{"formula": "hcp Ni", "case": "(0001) surface plane, d_slab = 10.2 Å", "xc": "PBE", "average nearest-neighbor distance [Å]": 2.471, "z_max − z_min of the slab's atomic positions [Å]": 8.115, "minimum distance between any two atoms [Å]": 2.468}
{"formula": "N-melilite (Y2Si3N4O3)", "case": "(100) surface plane, d_slab = 11.5 Å", "xc": "PBE", "average nearest-neighbor distance [Å]": 1.761, "z_max − z_min of the slab's atomic positions [Å]": 10.25, "minimum distance between any two atoms [Å]": 1.587}
{"formula": "Ba2IrO4", "sg": "I4/mmm, no. 139", "case": "(001) surface plane, d_slab = 6.5 Å", "xc": "LDA", "average nearest-neighbor distance [Å]": 2.205, "z_max − z_min of the slab's atomic positions [Å]": 4.041, "minimum distance between any two atoms [Å]": 1.973}
{"formula": "Li2GaAlO4", "sg": "C2/m, no. 12", "case": "(010) surface plane, d_slab = 4.3 Å", "xc": "PBEsol", "average nearest-neighbor distance [Å]": 1.867, "z_max − z_min of the slab's atomic positions [Å]": 2.927, "minimum distance between any two atoms [Å]": 1.745}
{"formula": "AuAgI2", "sg": "R3m, no. 160", "case": "(11-20) surface plane, d_slab = 6.8 Å", "xc": "PBEsol", "remark": "doubtful: the cells may differ in a second way, such as a distortion that only some of them made, so their differences needn't come from the stated change", "average nearest-neighbor distance [Å]": 2.644, "z_max − z_min of the slab's atomic positions [Å]": 5.187, "minimum distance between any two atoms [Å]": 2.594}
{"formula": "TaCu", "sg": "R-3m, no. 166", "case": "(10-10) surface plane, d_slab = 4.0 Å", "xc": "PBE", "average nearest-neighbor distance [Å]": 2.591, "z_max − z_min of the slab's atomic positions [Å]": 2.812, "minimum distance between any two atoms [Å]": 2.549}
{"formula": "MgZn2O3", "sg": "Imm2", "case": "(010) surface, 14.7 Å film", "xc": "PBE", "average nearest-neighbor distance [Å]": 1.961, "z_max − z_min of the slab's atomic positions [Å]": 12.98, "minimum distance between any two atoms [Å]": 1.872}
{"formula": "Mn2PAs", "sg": "Pmc21, no. 26", "case": "(010) surface plane, d_slab = 11.8 Å", "xc": "PBEsol", "average nearest-neighbor distance [Å]": 2.272, "z_max − z_min of the slab's atomic positions [Å]": 10.63, "minimum distance between any two atoms [Å]": 2.183}
{"formula": "BiNbC2", "sg": "R3m", "case": "sheet, 2 layers", "xc": "PBE+D3(BJ)", "average nearest-neighbor distance [Å]": 2.120, "thickness d from the bottommost to the topmost atom [Å]": 10.85, "average interlayer spacing [Å]": 7.178}
{"formula": "CoCu", "sg": "P-3m1, no. 164", "case": "(10-10) surface plane, d_slab = 8.7 Å", "xc": "PBE", "average nearest-neighbor distance [Å]": 2.454, "z_max − z_min of the slab's atomic positions [Å]": 7.240, "minimum distance between any two atoms [Å]": 2.385}
{"formula": "PdNiGe2", "sg": "Pmn21, no. 31", "case": "(100) surface plane, d_slab = 8.8 Å", "xc": "PBEsol", "average nearest-neighbor distance [Å]": 2.375, "z_max − z_min of the slab's atomic positions [Å]": 6.960, "minimum distance between any two atoms [Å]": 2.281}
{"formula": "ZnWO4", "sg": "P2/c, no. 13", "case": "(001) surface plane, d_slab = 10.0 Å", "xc": "PBE", "average nearest-neighbor distance [Å]": 1.841, "z_max − z_min of the slab's atomic positions [Å]": 9.599, "minimum distance between any two atoms [Å]": 1.794}
{"formula": "CdSb4", "sg": "P21/c, no. 14", "case": "(010) surface plane, d_slab = 12.1 Å", "xc": "PBE", "average nearest-neighbor distance [Å]": 2.866, "z_max − z_min of the slab's atomic positions [Å]": 11.41, "minimum distance between any two atoms [Å]": 2.838}
{"formula": "ZrTiGe2Si2", "sg": "C2, no. 5", "case": "(100) surface plane, d_slab = 6.5 Å", "xc": "PBEsol", "average nearest-neighbor distance [Å]": 2.585, "z_max − z_min of the slab's atomic positions [Å]": 4.647, "minimum distance between any two atoms [Å]": 2.505}
{"formula": "AlB2-type LuSi2", "case": "(11-20) surface plane, d_slab = 6.1 Å", "xc": "PBE", "average nearest-neighbor distance [Å]": 2.562, "z_max − z_min of the slab's atomic positions [Å]": 4.264, "minimum distance between any two atoms [Å]": 2.376}
{"formula": "clinopyroxene MgGeO3", "case": "(001) surface plane, d_slab = 5.1 Å", "xc": "PBEsol", "average nearest-neighbor distance [Å]": 1.786, "z_max − z_min of the slab's atomic positions [Å]": 4.406, "minimum distance between any two atoms [Å]": 1.681}